Simulation summary

gas-phase dissociative electron attachment e⁻ + Hdmamp → CH2NMe2⁻ + (CH3)2COH, parent molecule: 1-dimethylamino-2-methyl-2-propanol by ωB97M-V//ωB97X-D3(BJ) (remark: not checked against measurements) → thermochemical threshold energy at 0 K 3.55 eV
the gas-phase dissociative electron attachment e⁻ + SiH3(SiMe3) → SiH3 + SiMe3⁻ by PBE0-D3(BJ)//ωB97X-D3(BJ) (remark: not checked against measurements) → thermochemical threshold energy at 0 K 2.53 eV
gas-phase DEA reaction GeHI + e⁻ → GeH⁻ + I by PBE0-D3(BJ)//ωB97X-D3(BJ) (remark: not checked against measurements) → thermochemical threshold energy at 0 K 1.66 eV
reaction SiF₃Cl(g) + e⁻ → SiF₂Cl(g) + F⁻(g) by r²SCAN-D4//ωB97X-D3(BJ) (remark: not checked against measurements) → thermochemical threshold energy at 0 K 3.44 eV
the gas-phase dissociative electron attachment e⁻ + 1,4-C6H4F2 → C6H3F2 (SMILES Fc1[c]cc(F)cc1) + H⁻, parent molecule: 1,4-difluorobenzene by B2GP-PLYP-D3(BJ)//ωB97X-D3(BJ) (remark: not checked against measurements) → thermochemical threshold energy at 0 K 4.40 eV
electron-induced dipolar dissociation of gaseous CHF₃ into H⁻ and CF₃⁺ by PBE0-D3(BJ)//ωB97X-D3(BJ) (remark: not checked against measurements) → thermochemical threshold energy at 0 K 12.82 eV
electron-induced dipolar dissociation of gaseous GeOCl into O⁻ and GeCl⁺ by PBE0-D3(BJ)//ωB97X-D3(BJ) (remark: not checked against measurements) → thermochemical threshold energy at 0 K 10.04 eV
the gas-phase dissociative ionization e⁻ + Ta(OEt)3 → Ta(OEt)2 + OEt⁺ (rearranged) + 2 e⁻ by B2GP-PLYP-D3(BJ)//ωB97X-D3(BJ) (remark: not checked against measurements; a ground state's spin is unsure) → thermochemical threshold energy at 0 K 11.20 eV
e + SF₃Br → Br + SF₃+ + 2e (dissociative ionization, gas phase) by CCSD(T)//ωB97X-D3(BJ) (remark: not checked against measurements) → thermochemical threshold energy at 0 K 10.01 eV
gas-phase dissociative electron attachment e⁻ + GeCl2(OtBu) → GeCl2 + OtBu⁻ by ωB97M-V//ωB97X-D3(BJ) (remark: not checked against measurements) → thermochemical threshold energy at 0 K -0.08 eV
loss of neutral PF₃ on electron ionization of gas-phase Fe(PF₃) to leave Fe⁺ and 2 free electrons by B2GP-PLYP-D3(BJ)//ωB97X-D3(BJ) (remark: not checked against measurements; a ground state's spin is unsure) → thermochemical threshold energy at 0 K 7.89 eV
gas-phase dissociative electron attachment e⁻ + Rh(acac)(CO) → Rh(CO) + acac⁻, acac: acetylacetonato by ωB97M-V//ωB97X-D3(BJ) (remark: not checked against measurements) → thermochemical threshold energy at 0 K 0.61 eV